Simulation summary

At the PBEsol level, orthorhombic ScSi₈Y₇ in Pmm2 (intermediate defect pair) shows a density of states within about 0.4 eV of the Fermi level of 0.544 states/eV per atom and an interaction energy of the pair (negative for attraction) of -0.039 eV.

At the r2SCAN level, the (001) facet of monoclinic AlCsSe₂ in C2/c (thickness t = 11.1 Å) shows a surface energy of 0.5 J/m2.

According to HSEsol, Sr substituting for Ag in L12 Pt3Ag in Pm-3m (1 in 8) has a density of states within about 0.4 eV of the Fermi level of 0.651 states/eV per atom.

At the PBEsol level, Nb substituting for Al in PdAl in P213 (1 in 16) (remark: doubtful) shows a substitution energy of 1.9 eV.

At the r2SCAN level, a neutral Ni self-interstitial (Niᵢ) in tetragonal F₆Fr₂KNi in I4/mmm (30-atom supercell, referenced to the pure elements) (remark: doubtful: it includes the strain energy of another functional's geometry) shows a defect formation energy of -0.3 eV.

According to LDA, V2ReMoS8 in Pmm2 has a density of states within about 0.4 eV of the Fermi level of 0.309 states/eV per atom.

At the r2SCAN level, Ga12Te5SeS4 in P2/m shows a density of states within about 0.4 eV of the Fermi level of 0.323 states/eV per atom.

According to PBEsol, the (10-11) surface of LaCu2P2 in P-3m1 (12.1 Å film) has a work function of 4.1 eV.